First-principles data

a-InZnO (In:Zn = 5:1), O atom (bonded to 2 In and 1 Zn at 1.93 to 2.10 Å), non-defective cell, melt-quench realization 6
functional: DFT-r2SCAN
remark: such values missed their lab check; a learned potential made the glass
¹⁷O quadrupole coupling C_Q (eQV_zz/h): 5.38 MHz
η_Q: 0.33

amorphous In-Ga-Zn oxide (In:Ga:Zn = 10:1:1), In atom (bonded to 5 O; 3.51 Å from the defect) at an O vacancy with one H 2.7 Å away (charge -1; as H on metal; the missing O was bonded to 3 In; the metals nearest to the vacant site are Ga at 1.6 Å, In at 2.1 Å, In at 2.1 Å, In at 2.2 Å and In at 3.9 Å)
functional: DFT-r2SCAN
remark: not checked against measurements; a learned potential made the glass; it may ionize in a larger cell; metals trap two of the electrons, and in HSE06 such forms are almost never as stable as charge +1; without the cell's charged background, about 0.2 eV higher per unit of positive charge; with the core hole its sign may differ
initial-state indium 1s core-electron binding energy minus its mean value in the film without defects: 0.32 eV
change in the atom's initial-state In 1s binding energy on introducing the defect: 0.01 eV